With PET-OMat-S (machine-learned potential), we obtain for layered perovskite distrontium ruthenate in I4/mmm (+2.25% [100]/[001] shear strain) a ΔE vs. the undeformed cell of 1.301 meV/atom and a τ of 1.346 GPa. With DFT (LDA), we obtain for a two-dimensional structure of Sb<sub>2</sub>SeTe<sub>2</sub> (+3.6% in-plane biaxial strain) (remark: doubtful) an electron affinity χ of 4.90 eV. Calculations on a sheet of CdCl2 with DFT-PBEsol yield a lowest zone-centre optic mode frequency (negative when imaginary) of 132.5 cm-1. Calculations on WVC2 in Pmm2 (+2% biaxial strain in the (001) plane) with DFT-PBE yield a density of states within about 0.2 eV of the Fermi energy of 0.739 states/eV per atom and an average electron speed at the Fermi level of 3.035 10⁵ m/s. With SevenNet-0 (machine-learned potential), we obtain for Ru3Co2Al5 in P2/m an average volume per atom of 12.9 Å^3/atom. With BLYP, we obtain for scandium nitride (ScN) in P6<sub>3</sub>mc (cell parameters taken from InN) a lowest zone-centre optic mode frequency (negative when imaginary) of 169.4 cm-1. With DFT-PBEsol, we obtain for Ga<sub>2</sub>InAlS<sub>6</sub> in R3 an average volume per atom of 18.8 Å^3/atom. Calculations on SnGe<sub>7</sub> in P3m1 (under biaxial strain of +1.5% in the (0001) plane) with DFT-PBEsol yield a mean in-plane normal stress in the tension-positive convention of 2.045 GPa. Calculations on Hf2TiN3 in Immm (-1.6% biaxial strain in the (001) plane) with PET-OMat-S (machine-learned potential) yield a ΔE vs. the undeformed cell of 8.945 meV/atom and a mean in-plane normal stress in the tension-positive convention of -8.245 GPa. Calculations on Al<sub>2</sub>GaPAs<sub>2</sub> in P3m1 (+1% [0001] uniaxial strain) with GFN1-xTB (tight binding) yield an average volume per atom of 22.3 Å^3/atom. Calculations on lanthanum yttrium sulfide (LaYS<sub>3</sub>) in P3m1 (-0.5% [11-20] uniaxial strain) with DFT-PBEsol (remark: without LO-TO splitting) yield a highest optical phonon frequency at Γ of 290 cm-1. With EAM (force field), we obtain for AgAuNi<sub>2</sub> in Pmm2 an average volume per atom of 14.4 Å^3/atom. Calculations on BiInAg<sub>4</sub> in R3 with LAK yield a calculated energy gap of 0.00 eV. Measurements on CoCl2 (hexagonal, R-3m) find a density of 3.356 g/cm³ (298 K). With rVV10, we obtain for CoCl2 in P-3m1 a theoretical density of 3.474 g/cc, a nearest-neighbor distance averaged over all atoms of 2.455 Å, an a-axis lattice constant of 3.563 Å, a unit cell dimension c of 5.643 Å and a ⟨d<sub>NN</sub>⟩ (Co site, 6-fold coordination) of 2.455 Å. Calculations on a sheet of Sn2SeS3 (+3% biaxial strain in its plane) with DFT-r2SCAN yield a calculated minimum direct band gap of 1.624 eV. Calculations on Al5InN6 in P31m with DFT-r2SCAN (remark: doubtful) yield a harmonic average of the effective mass of holes over crystal directions of 0.716 m0.